Calculated properties

Task: estimate the PET-OMat-S+D3(BJ) (machine-learned potential) result for ZnGeN2 in P21/c.
Answer: energy relative to the Pna21 structure 84.95 meV/atom

Q: What does DFT (PBE) give for fluorite silica?
A: The energy relative to the Pna21 structure is 1271 meV/atom.

Q: What does PBE+D3(BJ) give for magnesium silicon nitride in #166?
A: The energy relative to the Pna21 structure is 220.1 meV/atom.

Task: estimate the WC result for chalcopyrite MgSiSb2 (remark: doubtful: it includes the strain energy of another functional's geometry).
Answer: energy relative to the Pna21 structure -5.50 meV/atom